Q: What does r²SCAN+rVV10 give for Cl1 Np1 S1 in Pmmn, no. 59?
A: The electron effective mass m* is 7.30 mₑ.

Task: estimate the DFT-r2SCAN result for Cs1 H3 Ni1 in P6₃/mmc, no. 194.
Answer: electron effective mass m* 1.10 mₑ

Task: estimate the r²SCAN+rVV10 result for C₈H₁₈BBr₂NO₂ in P1̄, no. 2.
Answer: electron effective mass m* 11.00 mₑ

Task: estimate the r²SCAN+rVV10 result for Be1 Cl3 Fr1 in C2/m, no. 12.
Answer: electron effective mass m* 0.39 mₑ